Mg3CTe (Pm-3m), +2.4% biaxial strain in the (001) plane; GGA-PBEsol; density: 3.848 g/cm³; mean distance to the nearest neighbour: 2.427 Å; shortest distance from Mg to its first shell of neighbours: 2.199 Å; longest distance from Mg to its first shell of neighbours: 2.283 Å; strain normal to the (001) plane: -1.398 %
tetragonal WO3 (P4/ncc, tetragonal), -3% biaxial strain parallel to (100); GGA-PBE; energy relative to the unstrained cell: 16.15 meV/atom; mean in-plane stress, positive in tension: -6.340 GPa
lead oxide (PbO), nanosheet, uniaxial strain ε_xx = +1%, x ∥ shortest lattice vector; r²SCAN; calculated smallest direct gap: 3.358 eV
Pb3ZrTi2O9 (Pmm2), -4.5% biaxial strain in the (010) plane; GGA-PBEsol; volume: 12.5 Å³/atom
lead selenide (PbSe), nanosheet, using the SnSe cell parameters; RPBE; ionization potential: 4.34 eV
CdHgZn2S4 (P3m1), -1% biaxial strain in the (0001) plane; HSE06@PBE; calculated smallest direct gap: 1.628 eV
GaAl2P3 (P3m1); PBE+D3(BJ); elastic constant C33: 168.9 GPa; elastic constant C44: 44.39 GPa
rutile TiO2 (P4_2/mnm, tetragonal), +1.5% biaxial strain parallel to (001); GGA-PBE (remark: without LO-TO splitting); highest zone-center phonon: 745 cm-1 [experimental value: unstrained TiO2 (rutile, P42/mnm): highest zone-centre phonon 826 cm⁻¹ (B2g, highest Raman-active mode)]
MgSiN2 (R-3m); DFT-LDA; formation energy: -1.32 eV/atom
scandium bismuth iron oxide (ScBi2FeO6) (R3, rhombohedral); RPBE; hole mass (harmonic mean over directions): 4.164 m_e; largest spin moment on one atom: 4.022 μB
hafnium titanium vanadium selenide (HfTiV2Se8) (Cmm2, orthorhombic); r²SCAN; magnetic moment: 0.19 μB/atom
B2 ScRu, uniaxial strain ε = -3% along [110]; SevenNet-l3i5 (machine-learned potential) (remark: without LO-TO splitting); highest zone-center phonon: 199 cm-1